At the CCSD(T)//ωB97X-D3(BJ) level, the gas-phase dissociative ionization e⁻ + InF3(SMe2) → InF3⁺ + Me2S + 2 e⁻ (remark: not checked against measurements) shows an E_th (thermochemical, 0 K) of 14.54 eV. According to r²SCAN, diffusion of Zr along the coincidence interface between Rh(111) and Ti-terminated TiN(111) (matched at 16:13 surface cells, rotated by 13.9°, TiN strained by -0.4% and -0.4%) (remark: this method missed its lab check; an idealized interface; metastable, as the host can rebuild around the defect) has a vacancy-mediated migration barrier of substitutional Zr on Rh sites along [-101], as an Zr–vacancy pair of 1.86 eV and a vacancy-mediated migration barrier of substitutional Zr on Rh sites along [1-21], as an Zr–vacancy pair of 1.86 eV. According to HSE06 + one-dimensional multiphonon theory, an Y-for-Zr substitution (Y_Zr) in ordered Hf₀.₅Zr₀.₅O₂ (Pc, No. 7) (net spin 2 μB at charge +1 and 1 μB at charge 0) (remark: the same atoms are lower as another defect; the host also self-traps holes; such values missed their lab check badly, and real capture can be far faster) has a hole capture cross section by direct multiphonon emission at 300 K for the defect in charge state 0 of 2e-15 cm², a hole capture cross section by direct multiphonon emission at 150 K for the defect in charge state 0 of 1e-15 cm², a hole capture cross section by direct multiphonon emission at 450 K for the defect in charge state 0 of 2.9e-15 cm², a nonradiative hole capture coefficient at 300 K, direct multiphonon emission, for a centre initially in charge state 0 of 1.5e-08 cm³/s and an E_a(σ_p) near 300 K, q = 0 before capture of 0.03 eV. At the ωB97M-V/C-PCM//B3LYP-D4 with no outer waters level, the reaction [MoO₂(C₆H₄O₂)(OH)(H₂O)]⁻ + C₆H₆O₂ ⇌ [MoO₂(C₆H₄O₂)(C₆H₅O₂)(H₂O)]⁻ + H₂O in aqueous solution (ligand, in any protonation state: catecholate) (remark: not checked against measurements, and ωB97M-V/SMD's mean absolute error on binding constants is 9.3 log units) shows a logarithm of the equilibrium constant (log_10 K) at 25 °C of 0.1. According to DD-RSH-CAM, a Nb-for-Mg substitution (Nb_Mg) in ordered Mg₀.₅Zn₀.₅O (Pmc2₁, No. 26) (an ordered alloy) has a photoluminescence linewidth at 300 K for recombination of a valence-band hole with the defect in charge state +2 of 0.85 eV. At the r²SCAN+rVV10 level, the etch step (*Cl)2(*O)TiCl2 → the surface without it + TiCl4(g) (TiCl4 leaving; once the site has reacted with 4 HCl) on bare anatase TiO2(001) (1.28 nm² cell) (remark: other bonds change too; the surface is metastable, as it has a lower form) shows a zero-point correction to the reaction energy to the separated products of -0.02 eV. According to HSE, B on Al's site next to Ga on Al's site in wurtzite AlN (P63mc) (charge +1, spin 1/2, about C1 symmetry, nucleus: Al with 4 N at 1.86 to 1.88 Å, 1.88 Å from the atom with the most spin, the higher in isotropic coupling's size of 2 such) has an atomic spin population (Voronoi partitioning) of 0.000 electrons, a spin-up minus spin-down s occupation in the atom's PAW sphere of -0.003 electrons, an integrated p spin density inside the atomic PAW sphere of -0.005 electrons and a N_d↑ − N_d↓ in the atom's PAW sphere of 0.004 electrons. At the r²SCAN on r²SCAN+rVV10 geometries level, a C atom (in C9H21O3Ti; bonded to H, O and 2 C; C-O 1.41 Å, C-C 1.52 Å) of the adsorbed product of the step O-H* + Ti(OiPr)4 → O-Ti(OiPr)3* + iPrOH on hydroxylated β-Ga2O3(010), with 5.8 terminal OH and 5.8 bridging OH per nm² (coverage 0.73 per nm²) (remark: the product may have lower forms) shows a C Bader charge (ground state) of 0.57 e, a Q_Bader of C (final state, incl. core-hole charge) of -0.53 e and an adsorbate Bader electron gain in the core-hole state (overstates charge transfer) of 0.16. At the DD-PBE0 on HSE06 geometries level, the Sc-vacancy pair (Sc_Hf–v_O) in monoclinic HfO₂ (P2₁/c, No. 14) (charge 0, spin 1/2, on the O site with 3 Hf at a mean 2.08 Å, about C1 symmetry, nucleus: Hf with 6 O at 2.03 to 2.22 Å, with the most spin) shows an atomic spin population (Voronoi partitioning) of 0.286 electrons. At the optB88-vdW//rev-vdW-DF2 level, the reaction NiCp(NO)* → Ni(Cp)* + NO* on Al/Ni-terminated NiAl(110) precovered with 12.8 Al per nm² (0.94 nm² cell) (remark: the same calculation in rev-vdW-DF2 missed its lab check on clean surfaces' barriers; the surface itself rearranges; it binds differently on the clean surface) shows a transition-state destabilisation relative to the clean surface, both energies referenced to the gas (positive = less stable) of -1.22 eV. According to r²SCAN+rVV10, the reaction In-O + NH3 → In-NH2 + H-O of one molecule with one In-O bond in a-InGaZnO₄ (at one 2.09 Å bond picked for a low transition state, with the attacked In bonded to 5 O, and the leaving O to 1 Zn and 2 In at angles of 93° and 132° to the bond, with the molecule beside it, before it reacts) (remark: a learned potential made the glass; other bonds change too) has a q_Bader(attacked In) of 1.87 e, a q_Bader(leaving O) of -1.25 e, a Bader charge on the N atom of the molecule of -1.31 e and a net atomic charge of the transferred H from Bader analysis of 0.49 e. According to r²SCAN+rVV10, one Kr atom in a-GeSe₂ (at one cell's bottleneck, in a ring of 10 Ge and 10 Se atoms, centred 2.55 Å from the nearest atom of the undisturbed glass, closest contact Kr to Se 3.10 Å, at the transition state) (remark: a learned potential made the glass) has a Bader atomic charge Q(Kr) of -0.01 e, a maximum atomic displacement of the glass of 1.15 Å and a deformation energy of the glass of 0.57 eV. At the ωB97M-V/C-PCM//B3LYP-D4 level, the process H₂O₂ + SiH₂(OH)(SiH₃) → H₂O + SiH(OH)₂(SiH₃) in the aqueous phase (undissociated molecules at 1 mol/L in pure water, no explicit solvent) (remark: checked against only a few measurements) shows a change in Gibbs energy on reaction at 25 °C of -433.5 kJ mol⁻¹. According to r²SCAN+rVV10, wurtzite ZnO with 16.7% Na and 16.7% Y on the cation sublattice (stress-free, one quasi-random Zn32Na8Y8O48 cell, lowest unconstrained path found for polarization reversal in 48 formula units) has an average volume per cation in the transition-state structure of 25.61 Å^3, a (c/a)_TS of 1.422 and a calculated band-gap energy (at the transition state) of 1.54 eV. At the r²SCAN level, Mg on Zr's site in ZrSi2 (Cmcm) (rich limits set by the pure elements or spontaneous vacancies, ignoring other compounds) (remark: not checked against measurements) shows a solution energy of Mg under Zr-rich conditions, relative to bulk Mg of 2.44 eV and a solution energy of Mg under Si-rich conditions, relative to bulk Mg of 0.86 eV. At the r²SCAN level, O_i at the 90° As-core Shockley partial in BAs (F-43m, No. 216) (Burgers vector 1/6⟨112⟩, line along ⟨110⟩, glide plane (111), core structure: glide set, with the double-period reconstruction, one defect per 13.5 Å of line) (remark: this method missed its lab check in Si; the clean core has a lower form, which was corrected for; the core shifts or is rebuilt, so it depends on the defects' spacing) shows a defect–dislocation binding energy for q = 0, positive for attraction of 2.16 eV. According to HSE, a S-for-C substitution (S_C) in 3C-SiC (F-43m, No. 216) (charge +1, 1 unpaired electron) has an on-site IFC of S (isotropic) of 19.6 eV/Å². According to r²SCAN, an O atom (bonded to 3 In and 1 Zn; 3.47 Å from the defect) at an O vacancy (charge 0; the missing O was bonded to 3 In and 1 Zn; nearest metals Zn at 1.6 Å, In at 2.0 Å, In at 2.0 Å, In at 2.9 Å and In at 3.1 Å) in amorphous indium zinc oxide with an atomic In:Zn ratio of 1:1 (remark: such values missed their lab check; a learned potential made the glass) has an oxygen-17 quadrupolar coupling C_Q of -2.55 MHz and an asymmetry parameter of the nuclear quadrupole interaction of 0.20. At the r²SCAN on r²SCAN+rVV10 geometries level, a free-standing ZrO₂ slab (parent phase: antipolar orthorhombic Pbca, orientation: (100), cation layers: 6) (indexed on a 10.1 × 5.3 × 5.1 Å cell, with 1 × (O replaced by 2 Cl) on each face per 27 Å² cell) (remark: not checked against measurements; the bare film is only metastable) shows an energy of the exchange reaction between the bare film and HCl, evolving H₂O, per O replaced by 2 Cl (negative if exothermic) of -1.446 eV. At the transition-state theory on r²SCAN+rVV10 level, the reaction Si-O + NH3 → Si-NH2 + H-O of one molecule with one Si-O bond in a-CaMgSi₂O₆ (at one 1.68 Å bond picked as typical, with the attacked Si bonded to 4 O, and the leaving O to 2 Si and 1 Mg at angles of 96° and 126° to the bond) (remark: not checked against measurements; a learned potential made the glass; other bonds change too; the search is unsure in glasses with a metal; includes the molecule's move from another atom, where it may react more easily; rough, as the saddle's unstable mode wasn't resolved; no tunnelling or back reaction) shows a log10 rate coefficient (s⁻¹, molecule already at the bond, 400 °C) of 6.5 and a log10 rate coefficient (s⁻¹, molecule already at the bond, 900 °C) of 9.2. According to rev-vdW-DF2, an ordered monolayer of the aminosilane C16H34F3NSi (O-H* + R-SiMe2(NMe2) → O-SiMe2R* + HNMe2, R = 12,12,12-trifluorododecyl) on hydroxylated α-Al2O3(0001), with 15.3 bridging OH per nm² (3.41 molecules per nm², 2 per cell) (remark: this kind of calculation missed its lab check) has an adlayer thickness from the outermost atom of the uncoated surface to that of the adsorbates, disregarding hydrogen of 13.8 Å. According to rev-vdW-DF2, the reaction WCl₅(a) + H(a) → WCl₄(a) + HCl(a) on Si-terminated (112) tetragonal WSi₂ precovered to 7.2 H per nm² (1.24 nm² cell) (remark: the layer rearranges into a higher form than its reference, and a lower one may exist; the barrier may be too low, as DFT didn't follow the whole path; DFT didn't follow the whole path) has a d_TS(W-Cl), breaking bond of 2.67 Å, a Cl–H distance in the transition state, forming bond of 1.41 Å, a modulus of the imaginary harmonic frequency of the transition structure on a rigid slab of 145 cm^-1, a transition-state net Bader charge of the adsorbate of -0.67 e and a zero-point energy correction to the forward activation energy of -0.09 eV. At the r²SCAN+rVV10 level, a C atom (bonded to O and Co, and to Ir of the surface; one of 2 alike) of intact adsorbed dicobalt hexacarbonyl tert-butylacetylene on Ir(111), with a quarter layer of O in fcc hollows (2×2) (coverage 0.98 per nm²) (remark: at best metastable, as a reacted form is lower) shows a C-O bond distance of 1.18 Å, a C-Co bond distance of 1.87 Å, a d(C–Ir_surf) of 2.05 Å and a Δz above the uppermost heavy atom of the adsorbate-free surface of 0.9 Å. According to rev-vdW-DF2, the band of the Si-H stretch of SiH bonded to three Si (one mode per cell) at the reacting site before the step Si-H* + SiPh(OMe)3 → Si-SiPh(OMe)2* + MeOH on H-passivated Si(100)-2×1 surface made up of H–Si–Si–H dimers (1.2 nm² cell) has a mean length of the bonds involved in the stretch of 1.505 Å.